Computed values

[r²SCAN] TlI, (110) film, about 15 Å thick: VBM depth below vacuum = 5.6 eV
[MACE-MPA-0 (machine-learned potential)] monoclinic AlGaN₂ (Cm), germanium incorporated on the gallium sublattice (site 1 of 3), sublattice concentration 1/9: substitution energy = 0.9 eV
[WC] GaAlAs2 (P3m1), Ge substituting for Al (site 2 of 3), 8.33% Ge (remark: doubtful: the moment doesn't fit the electron count, so bands are partly filled on this k-mesh): total spin magnetic moment of the cell = 0.579 μ_B, largest on-site spin moment = 0.102 μ_B
[GGA-PBEsol] Hf2MoWO10 (Cm): mean atomic volume = 14 Å³ per atom
[GGA-PBEsol] (100)-oriented monoclinic TiTa₂C₃ surface (C2/m), 13.2 Å thick film: density of states N(E) averaged over approximately EF ± 0.2 eV = 0.313 states/eV per atom
[GGA-PBEsol] (010)-oriented orthorhombic PZT 50/50 surface (Amm2), 8.0 Å thick film: E_surf = 0.8 J/m²
[TPSS] monoclinic Sn₂S₃Se (C2/m), 2D form, 1 layer thick (remark: doubtful: it includes the strain energy of another functional's geometry): formation energy from the elements = -0.4 eV per atom
[GGA-PBEsol] InGaAlN3 (P3m1), neutral Ga vacancy, under -1.5% of biaxial strain in the (0001) plane (on the ordered crystal's own axes), 24-atom cell (remark: doubtful: the moment doesn't fit the electron count, so bands are partly filled on this k-mesh): total spin magnetic moment of the cell = 2.623 μ_B, largest on-site spin moment = 0.639 μ_B
[r²SCAN] monoclinic Ni₄Ti₄GeSi₃ (Pm), silver incorporated on the nickel sublattice (site 1 of 4), 25% Ag-doped (remark: doubtful: the average over energy may be far from the value at the Fermi level itself, and can even change the other way): density of states N(E) averaged over approximately EF ± 0.4 eV = 0.533 states/eV per atom
[CHGNet 0.3.0 (machine-learned potential)] Na2CoSnO4 (C2/m): bulk elastic modulus = 74 GPa
[GGA-PBE] (112̄0)-oriented rhombohedral NiPd surface (R3̄m), 5.3 Å thick film: magnetic moment = 0.6 μ_B/atom
[r²SCAN] In4Ga4As3P5 (Amm2): mean atomic volume = 24 Å³ per atom